Calculated properties

The etch reaction SnF4(s) + CH3SH(g) → SnF3(SCH3)(g) + HF(g) of bulk SnF4 (space group I4/mmm) was studied in rev-vdW-DF2//r2SCAN+rVV10 (remark: only r2SCAN+rVV10 has a lab check's verdict), where its overall ΔE per removed atom equals 1.07 eV. The reaction Hf* + 4 F* + 3 CH3COOH(g) → Hf vacancy + HfF(CH3COO)3(g) + 3 HF(g) at a top Hf atom (originally bonded to 6 F; already out on the surface, 6.3 Å from its lattice site) on fluorinated monoclinic HfO2(-111), with 18.3 F per nm² (in a rebuilt form of the surface, 1.31 nm² cell) was studied in ωB97M-V//r2SCAN+rVV10 (remark: r2SCAN+rVV10 missed its lab check on which materials etch; the last uptake includes an O atom's return to its site; the surface has many rebuilt forms, and lower ones may exist; the surface is metastable, as it has a lower form), where its overall ΔE per removed atom equals 2.60 eV. The reaction Al* + 3 F* + Hdmae(g) → AlF2(dmae)(g) + HF(g) (dmae = 2-dimethylaminoethoxide) at the added Al atom (originally bonded to 5 F) on α-AlF3(01-12) with one extra AlF3 formula unit (1.92 nm² cell) was studied in r2SCAN+rVV10 (remark: this method missed its lab check on which materials etch), where its overall ΔE per removed atom equals 2.60 eV. The reaction Zr* + 4 F* + 3 Hacnac(g) → Zr vacancy + ZrF(acnac)3(g) + 3 HF(g) (acnac = 4-iminopent-2-en-2-olate) at a top Zr atom (originally bonded to 6 F) on β-ZrF4(100) (1.54 nm² cell) was studied in r2SCAN+rVV10 (remark: this method missed its lab check on which materials etch), where its overall ΔE per removed atom equals 3.88 eV.